Computed values

[DFT (LDA)] YCo3Ni2 [P6/mmm], spins up-up-down: density of states within about 0.2 eV of the Fermi energy = 1.717 states/eV per atom, largest local spin magnetic moment μ_spin = 0.015 μ_B, E − E(parallel-spin start) = 80.81 meV per Co atom
[DFT-PBEsol] CmO2 [#225], -1% biaxial strain parallel to (111): cell volume per atom = 12.7 Å³/atom